Formula; Space group; Case; Theory; Theoretical bandgap [eV]
Cd6TeS3Se2; Cm; (001) in-plane biaxial strain of -1%; DFT-PBE; 0.41